First-principles data

Calculations on RhNi₂Pt₂ (C2/m, No. 12) with r2SCAN meta-GGA yield an average distance from Ni to its 12 nearest neighbors of 2.658 Å and an average distance from Pt to its 12 nearest neighbors of 2.670 Å.
With r2SCAN meta-GGA, we obtain for Ta₂RuCo₂Ni₃ (Amm2, No. 38) an average distance from Ni to its 12 nearest neighbors of 2.601 Å.
With r2SCAN meta-GGA, we obtain for MgNiPd₃Ag₄ (Imm2, No. 44) an average distance from Ni to its 12 nearest neighbors of 2.780 Å.